Compound, Symmetry, Case, Method, Remark, Result
gaseous BBr, -, name: boron monobromide, PBE0-D3(BJ)//ωB97X-D3(BJ), -, ionization energy without geometry relaxation 9.70 eV; adiabatic ionization potential 9.46 eV
polar Pca2₁ HfO2 containing Ca on 3.12% of cation sites together with compensating O-site vacancies on 1.56% of O sites, -, "(111) film, +2% biaxial strain, Hf31CaO63 SQS cell, homogeneous polarization switching via the tetragonal phase", r²SCAN, "not checked against measurements; the tetragonal structure is no minimum here, so the path may pass by others", "activation barrier for ferroelectric switching 47.6 meV per formula unit; E_reversed − E_initial (dopants fixed in place) 9.9 meV per formula unit; c-axis spontaneous polarization, half the polarization change on switching 42.4 μC/cm2"
alpha-alumina, -, "P at an interstitial site, in the most stable geometry along its diffusion pathway", HSE06, a rival form or path lies close; not checked against measurements, "minimum principal component of the elastic dipole tensor, charge state -1, Fermi level at the valence band maximum (positive for expansion) 15.9 eV; P2 (principal elastic dipole components ordered P1 ≤ P2 ≤ P3, positive = expansive), q = -1, EF = E_VBM 46.4 eV; largest principal value of the elastic dipole tensor in charge state -1 with the Fermi level at the VBM (positive for lattice expansion) 55.1 eV"
gaseous IrF, -, name: iridium monofluoride, ωB97M-V//ωB97X-D3(BJ), -, ground-state multiplicity 3
hexagonal gallium nitride, -, "H at an interstitial site complexed with an In dopant on a Ga site, charge +1, Cs symmetry, local vibrational mode: the 4th highest of 6, mostly of atoms other than the defect's H, in a phonon gap", r²SCAN, "its lab check passed, but had no case like this", harmonic ¹⁴N → ¹⁵N isotope shift for an N atom 1.03 Å from the defect H atom -11.8 1/cm
cubic diamond (carbon), -, "Se at a substitutional site, q = +2, defect density 1×10²⁰ cm⁻³, without phonon-carrier scattering", PBEsol (partly with r2SCAN force constants) + T-matrix and Boltzmann transport, "the same calculation in r2SCAN missed its lab check on dopants that give free carriers; from a small supercell, whose images affect the defect strongly", lattice thermal conductivity at 300 K with defect scattering from the mass difference only 591 W m-1 K-1; phonon thermal conductivity at 300 K with defect-induced force-constant changes but no mass difference 1270 W m-1 K-1
CH4 on CHC-precovered Rh(111) (4.0 CHC/nm²), -, lateral cell area: 1.01 nm², rev-vdW-DF2, the surface itself rearranges, adsorbate C–H bond length 1.10 Å
gas-phase reaction TeH(OEt) → TeH(OH) + C2H4, -, -, transition-state theory on PBE0-D3(BJ), not checked against measurements, log10 of the HPL rate constant k∞ in s⁻¹ at 200 °C -12.3; log10 of the HPL rate constant k∞ in s⁻¹ at 300 °C -7.7; log10 of the HPL rate constant k∞ in s⁻¹ at 400 °C -4.5
amorphous In-Ga-Zn oxide (In:Ga:Zn = 1:2:1), -, "Ga atom (neighbours O at 1.82, 1.87, 1.90 and 1.93 Å; nearest metal Zn at 3.20 Å; 2.46 Å from the defect) at interstitial H (charge 0; as H on metal; nearest metals Zn at 1.8 Å, Ga at 2.5 Å, Ga at 2.9 Å, Ga at 3.0 Å and Ga at 3.1 Å)", HSE06 on r2SCAN geometries, a learned potential made the glass; this method's Ga and In couplings were 30 to 70% too small in two measured radicals; the isotropic part lacks core polarization; this form is never the stable one in HSE06, Ga-69 isotropic HFCC -48.9 MHz; smallest-magnitude principal value of the ⁶⁹Ga hyperfine tensor -48.4 MHz; principal ⁶⁹Ga hyperfine coupling constant of intermediate magnitude -49.1 MHz; largest-magnitude principal value of the ⁶⁹Ga hyperfine tensor -49.2 MHz
"lithium interstitial in hydrogenated SiCN glass, 21 at.% hydrogen", -, "q = 0, cell-to-cell mean", HSE06 on r2SCAN geometries, not checked against measurements; the glass is a bond-switching model; charge or spin leaves the guest in some cells; the guest binds to a flaw of the glass in some cells, diffusion barrier for 10 Å of travel starting at the global-minimum site 1.29 eV
clean W(110), -, "reaction MoCl5 → MoCl4* + Cl* at a full inhibitor layer of diethyl sulfide (bound by Et2S → C2H5S* + C2H5*; 2.7 per nm²), less one molecule per cell,, 1.48 nm² slab cell, gas phase at 10 Pa", transition-state theory on optB88-vdW//r2SCAN+rVV10, "not checked against measurements; no saddle was found; the inhibitors move aside, over an unknown barrier; the product can fall back, so it assumes a further step that takes 1 s; the products lie above the transition state; with estimated vibrations", "log10(r_net / s⁻¹) per site at 250 °C, competing reactions neglected -4.4; log10(r_net / s⁻¹) per site at 400 °C, competing reactions neglected -3.4; log10(r_net / s⁻¹) per site at 550 °C, competing reactions neglected -2.8"
the gas-phase reaction SiCl3(OiPr) → SiCl3 + OiPr, -, -, a collision-limit estimate on r2SCAN-D4//PBE0-D3(BJ), not checked against measurements, upper-limit estimate of log10(k∞ / s⁻¹) at T = 200 °C -31.2; upper-limit estimate of log10(k∞ / s⁻¹) at T = 300 °C -22.3; upper-limit estimate of log10(k∞ / s⁻¹) at T = 400 °C -16.0
CaF2, Fm-3m, Sc on Ca's site, HSE06, a charge may not be stable; this method missed its lab check, lower limit of the stable charge states -2 e
AlN in non-crystalline form, -, "one H2 molecule, at the bottleneck of one simulation cell, within a ring of 3 Al and 3 N, centered 1.74 Å from the nearest atom of the unperturbed glass, shortest contact H···N 1.70 Å", transition-state theory on r2SCAN+rVV10, "not checked against measurements; a learned potential made the glass; for the intact gas, which may also react with the glass; uncertain by an order of magnitude or more; a real film may be far more permeable", "log₁₀[P/(mol m⁻¹ s⁻¹ Pa⁻¹)] (that cell, dilute gas, 25 °C) -91.9; log₁₀[P/(mol m⁻¹ s⁻¹ Pa⁻¹)] (that cell, dilute gas, 200 °C) -63.0; log₁₀[P/(mol m⁻¹ s⁻¹ Pa⁻¹)] (that cell, dilute gas, 400 °C) -48.4"
free-standing (001) slab of tetragonal (P42/nmc) ZrO2 with 6 cation layers, -, "H2O adsorbed on both surfaces at 2 per 26 Å² each, indexed to lattice parameters 3.6, 3.6 and 5.2 Å", r2SCAN on r2SCAN+rVV10 geometries, "not checked against measurements; the film left that phase as it relaxed, and what it became depends on the search; sensitive to the arrangement of H", magnitude of the vacuum potential step across the slab 0.00 eV
amorphous Hf2Si2O5N2, -, "reaction Si-O + H2O → Si-OH + H-O of one molecule with one Si-O bond, at one 1.64 Å bond picked for a low transition state, with the attacked Si bonded to 3 O and 1 N, and the leaving O to 1 Si and 2 Hf at angles of 90° and 138° to the bond", r2SCAN+rVV10, a learned potential made the glass, theoretical band gap at Γ of the host cell before the molecule is added 3.23 eV; theoretical HOMO–LUMO gap of the reactant-complex cell at Γ 3.26 eV
zinc-blende ZnTe, -, F dopant on a Te site, HSE06, -, "dNN(F–Zn) at q = +1 2.00 Å; F off-site displacement, q = +1 0.83 Å; dNN(F–Zn) at q = -1 2.01 Å; F off-site displacement, q = -1 1.15 Å"
"gas-phase electron–BH2(CO) collision process yielding the BH(CO)⁺ fragment ion, a neutral H atom and 2 free electrons", -, -, ωB97M-V//ωB97X-D3(BJ), not checked against measurements, 0 K thermochemical limit for the reaction 13.03 eV
clean Si(100)-p(2×2) surface with asymmetric dimers, -, "Cl atom (in Cl2Sn; bonded to Sn, and to Si of the surface; one of 2 alike) of reacted SnCl4 (split into Cl2Sn (on Si) and 2 × Cl (on Si)), adsorbate coverage of 0.85 per nm²", r2SCAN+rVV10, other products may be lower, bonded Cl–Sn distance 2.74 Å; interatomic distance of the Cl-Si bond (adsorbate to substrate) 2.29 Å; vertical offset Δz from the highest non-H atom of the pre-adsorption surface 1.4 Å
"C2H4 adsorbate layer on Si-terminated IrSi(011), indexed with b < a < c", -, lateral cell area: 1.57 nm², optB88-vdW//rev-vdW-DF2, not checked against measurements, "average E_ads at 0.6 adsorbates/nm², negative for exothermic adsorption -1.08 eV; average E_ads at 4.4 adsorbates/nm², negative for exothermic adsorption -1.23 eV; average E_ads at 5.1 adsorbates/nm², negative for exothermic adsorption -1.25 eV"
Sr1 Zn2, "Imma, no. 74", "at the r2SCAN equilibrium geometry, lattice constants ordered a < c < b", r2SCAN + SOC, -, "ballistic-limit conductance per cross-sectional area, current crossing the (001) plane 0.373 ×10¹⁵ S/m²; ballistic-limit conductance per cross-sectional area, current crossing the (100) plane 0.364 ×10¹⁵ S/m²; ballistic-limit conductance per cross-sectional area, current crossing the (010) plane 0.380 ×10¹⁵ S/m²; ballistic-limit conductance per cross-sectional area, current crossing the (110) plane 0.369 ×10¹⁵ S/m²; ballistic-limit conductance per cross-sectional area, current crossing the (101) plane 0.372 ×10¹⁵ S/m²; ballistic-limit conductance per cross-sectional area, current crossing the (011) plane 0.374 ×10¹⁵ S/m²"
surface site with coordination number 5 on α-AlF3(01-12), -, "reaction AlH* + 2 F* → Al vacancy + AlHF2(g) at a top Al atom (originally bonded to 5 F), A = 1.92 nm² per surface cell", HSE06-D3(BJ)//r2SCAN+rVV10, not checked against measurements; a state may be metastable, energy cost of releasing the etch product from the surface into the gas phase 4.57 eV
Rh6Sn5B2, P-62m, r2SCAN structure, PBEsol + Boltzmann transport with a constant mean free path, not checked against measurements, "three-axis average of the transverse orbital MR at a field-mean free path product of 100 T nm 3.5 %; three-axis average of the transverse orbital MR at a field-mean free path product of 1000 T nm 80 %; longitudinal orbital MR (three-axis average, field × mean free path = 100 T nm) 1.9 %; longitudinal orbital MR (three-axis average, field × mean free path = 1000 T nm) 20 %"
low-density a-InGaZnO4 (ρ = 4.75 g/cm³), -, "Zn atom (bonded to 4 O at 1.90 to 2.17 Å), no defects, quench #2", HSE06 on r2SCAN geometries, such values missed their lab check; a learned potential made the glass, ⁶⁷Zn NMR quadrupolar coupling parameter C_Q 24.6 MHz